Simulation summary

When sinoite (disilicon dinitride oxide) is calculated with r²SCAN, the zz component of the N electric-field-gradient tensor in its principal axis system is -4.68 ×10²¹ V/m², the η of the EFG at N is 0.05, the N quadrupolar coupling constant CQ (absolute value) is 2.31 MHz and the highest zero-field quadrupole resonance frequency of the N nuclei is 1.76 MHz.
We ran r²SCAN on LaMgSi (space group #129) and found that its K0 is 62 GPa.
When LaSiP₃ (space group #33) is calculated with r2SCAN shifted to the HSE06 gap, the refractive index along the a axis at 589 nm is 3.60, the index of refraction along b at a wavelength of 589 nm is 3.93 and the refractive index for 589 nm light polarised parallel to the c-axis is 3.90.
We ran r2SCAN+rVV10 on Ca₃Pm₂UAs₆ (space group #12) and found that its shortest U–As distance is 2.77 Å, its shortest Ca–As distance is 2.96 Å and its shortest Pm–As distance is 2.96 Å.
We ran r²SCAN on Zr₂CoCuGe₂ (space group #156) and found that its Fermi-level DOS projected onto Zr 4d orbitals (per eV per Zr atom) is 0.14, its Fermi-level DOS projected onto Co 3d orbitals (per eV per Co atom) is 0.25, its Fermi-level DOS projected onto Cu 3d orbitals (per eV per Cu atom) is 0.015, its Fermi-level DOS projected onto Ge 4s orbitals (per eV per Ge atom) is 0.002 and its Fermi-level DOS projected onto Ge 4p orbitals (per eV per Ge atom) is 0.033.
We ran r2SCAN+rVV10 on C₄H₁₂Cu₂F₄N₂O₄ (space group #15) and found that its average Bader charge of N is -1.29 e, its average Bader charge of H is 0.48 e, its average Bader charge of Cu is 1.33 e, its average Bader charge of C is 0.55 e, its average Bader charge of O is -1.24 e and its average Bader charge of F is -0.76 e.
We ran r²SCAN on CaLa₂Ga (space group #63) and found that its E_form is -0.29 eV per atom.
When AgGeSiP₃ (space group #8) is calculated with r²SCAN, the elastic stiffness C11 is 172 GPa, the elastic stiffness C12 is 40.7 GPa, the elastic stiffness C13 is 55.0 GPa, the elastic stiffness C22 is 145 GPa, the elastic stiffness C23 is 58.7 GPa and the elastic stiffness C33 is 149 GPa.
We ran r²SCAN on Pu (plutonium) (space group #11) and found that its DOS(EF) (with SOC) is 2.00 per eV per atom.
We ran r²SCAN on Sr₃Al₁₁ (space group #71) (remark: metallic, and in good metals electrons carry most of the heat) and found that its bulk-to-shear modulus ratio is 1.56, its longitudinal sound velocity vL is 5.86 km s⁻¹, its shear sound velocity is 3.44 km s⁻¹, its average sound velocity is 3.82 km s⁻¹, its θD is 407 K and its κph,min is 0.91 W m⁻¹ K⁻¹.
We ran r²SCAN on TmMoO₄Br (space group #2) (remark: 4f levels left out) and found that its energy above hull (E_hull) is 0.0 meV atom⁻¹ and its theoretical density is 5.63 g cm⁻³.
When K3Ag2NpCl9 (space group P-3m1) is calculated with r2SCAN+U, the E_form is -1.74 eV per atom.
We ran r²SCAN on ThNiIn (space group P-62m) and found that its average Bader volume of Th is 23.8 Å^3, its average Bader volume of Ni is 18.4 Å^3 and its average Bader volume of In is 22.1 Å^3.
When Nb₁₀Ge₇ (space group #164) is calculated with r²SCAN, the E_form is -0.52 eV per atom.
When AsN₂H₆ (space group #2) is calculated with r2SCAN+rVV10, the energy separation between the two highest valence bands is 1.28 eV.
We ran r²SCAN on Ta3VRu (space group C2/m) and found that its shortest Ta–Ru distance is 2.72 Å, its shortest Ta–V distance is 2.73 Å and its shortest V–Ru distance is 2.73 Å.
We ran r²SCAN on BaAgW₂O₈ (space group #2) and found that its G-modulus is 30.2 GPa, its tensile modulus is 78.4 GPa, its Poisson's ratio is 0.30, its theoretical density is 6.71 g cm⁻³, its inverse volume compressibility is 52.4 GPa and its elastic anisotropy index Aᵁ is 3.2.
When WMo₂Te₆ (space group #187) is calculated with r2SCAN+rVV10 shifted to the HSE06 gap, the calculated absorption onset relative to the band gap is 0.19 eV, the direct optical absorption onset E_onset at 10 μm⁻¹ is 1.55 eV, the optical absorption coefficient for vertical transitions at a wavelength of 589 nm is 30 per μm and the theoretical maximum power conversion efficiency of a 0.5 μm thick solar cell from direct absorption is 29.0 %.
We ran r²SCAN on Ca₆Pd₅Zn (space group #71) and found that its interband ε2 at 0.5 eV is 27, its interband ε2 at 0.75 eV is 40, its interband ε2 at 1 eV is 56, its interband ε2 at 1.25 eV is 29, its interband ε2 at 1.5 eV is 17 and its interband ε2 at 2 eV is 7.2.
We ran r²SCAN on GdMnSi (space group #129) and found that its interband ε2 at 3 eV is 12 and its interband ε2 at 5 eV is 8.9.
When C₁₆H₆O₈Zn₂ (space group #15) is calculated with r2SCAN+rVV10 shifted to the HSE06 gap, the static refractive index n(0) is 1.79, the electronic part of the relative permittivity (εel) is 3.22, the index of refraction n for 589 nm light is 1.86, the long-wavelength birefringence is 0.393, the birefringence value (Δn) at λ = 589 nm is 0.481 and the Abbe no. is 15.
When Cs₅SiAs₃ (space group #62) is calculated with r2SCAN+rVV10, the average Bader volume of Cs is 37.9 Å^3, the average Bader volume of Si is 17.5 Å^3 and the average Bader volume of As is 44.5 Å^3.
When MoO₂Br₂ (molybdenum dibromide dioxide) (space group #9) is calculated with r2SCAN+rVV10, the G-modulus is 15.3 GPa, the tensile modulus is 39.0 GPa, the Poisson's ratio is 0.28, the theoretical density is 4.27 g cm⁻³, the inverse volume compressibility is 24.3 GPa and the elastic anisotropy index Aᵁ is 1.4.
When Nb₃Rh₂In₃ (space group #189) is calculated with r²SCAN, the real permittivity ε′ at 633 nm is -1.7 and the imaginary part of the dielectric function at 633 nm is 23.